Q: What does DFT (PBEsol) give for Al3MnTiZrHf (P3m1, trigonal)?
A: The enthalpy of mixing ΔH_mix from the P6mm end members Hf2TiMnAl3 and Zr2TiMnAl3 is 0.525 meV atom⁻¹, the polycrystalline Poisson's ratio ν (Hill average) is 0.210, the longitudinal sound speed in the polycrystalline material is 5.672 km/s, the transverse sound velocity vt of the polycrystalline aggregate is 3.436 km/s and the θD from elastic constants is 444.1 K.